Calculated properties

Calculations on gaseous Te(CF3)2 (name: bis(trifluoromethyl)tellurium) with G0W0@ωB97X-D3(BJ)//ωB97X-D3(BJ) (remark: not checked against measurements) yield a binding energy of occupied level 8 (counted from the highest, with levels of like energy grouped) of 17.9 eV, a binding energy of occupied level 9 (counted from the highest, with levels of like energy grouped) of 19.8 eV, a binding energy of occupied level 10 (counted from the highest, with levels of like energy grouped) of 20.6 eV, a binding energy of occupied level 11 (counted from the highest, with levels of like energy grouped) of 22.1 eV, a binding energy of occupied level 12 (counted from the highest, with levels of like energy grouped) of 23.8 eV and a binding energy of occupied level 13 (counted from the highest, with levels of like energy grouped) of 24.2 eV.
Calculations on gaseous SbCl3(SMe2) (name: trichloro(dimethyl sulfide)antimony) with G0W0@ωB97X-D3(BJ)//ωB97X-D3(BJ) (remark: not checked against measurements) yield a binding energy of occupied level 8 (counted from the highest, with levels of like energy grouped) of 13.6 eV, a binding energy of occupied level 9 (counted from the highest, with levels of like energy grouped) of 14.9 eV, a binding energy of occupied level 10 (counted from the highest, with levels of like energy grouped) of 15.3 eV, a binding energy of occupied level 11 (counted from the highest, with levels of like energy grouped) of 15.9 eV, a binding energy of occupied level 12 (counted from the highest, with levels of like energy grouped) of 17.9 eV and a binding energy of occupied level 13 (counted from the highest, with levels of like energy grouped) of 20.2 eV.
With G0W0@ωB97X-D3(BJ)//ωB97X-D3(BJ), we obtain for gaseous InF2(OH) (name: difluoro(hydroxo)indium) (remark: not checked against measurements) a binding energy of occupied level 8 (counted from the highest, with levels of like energy grouped) of 26.1 eV, a binding energy of occupied level 9 (counted from the highest, with levels of like energy grouped) of 26.6 eV, a binding energy of occupied level 10 (counted from the highest, with levels of like energy grouped) of 31.3 eV and a binding energy of occupied level 11 (counted from the highest, with levels of like energy grouped) of 35.4 eV.
With G0W0@ωB97X-D3(BJ)//ωB97X-D3(BJ), we obtain for gaseous Te(NCO)2 (name: bis(isocyanato)tellurium) (remark: not checked against measurements) a binding energy of occupied level 8 (counted from the highest, with levels of like energy grouped) of 18.3 eV, a binding energy of occupied level 9 (counted from the highest, with levels of like energy grouped) of 22.0 eV, a binding energy of occupied level 10 (counted from the highest, with levels of like energy grouped) of 29.2 eV and a binding energy of occupied level 11 (counted from the highest, with levels of like energy grouped) of 34.4 eV.
Calculations on gaseous InMe3(C2H4) (name: (ethylene)trimethylindium) with G0W0@ωB97X-D3(BJ)//ωB97X-D3(BJ) (remark: not checked against measurements) yield a binding energy of occupied level 8 (counted from the highest, with levels of like energy grouped) of 20.2 eV, a binding energy of occupied level 9 (counted from the highest, with levels of like energy grouped) of 21.1 eV, a binding energy of occupied level 10 (counted from the highest, with levels of like energy grouped) of 23.2 eV, a binding energy of occupied level 11 (counted from the highest, with levels of like energy grouped) of 23.3 eV and a binding energy of occupied level 12 (counted from the highest, with levels of like energy grouped) of 25.3 eV.
With G0W0@ωB97X-D3(BJ)//ωB97X-D3(BJ), we obtain for gaseous c-C5H10 (name: cyclopentane) (remark: not checked against measurements) a binding energy of occupied level 8 (counted from the highest, with levels of like energy grouped) of 22.8 eV and a binding energy of occupied level 9 (counted from the highest, with levels of like energy grouped) of 26.1 eV.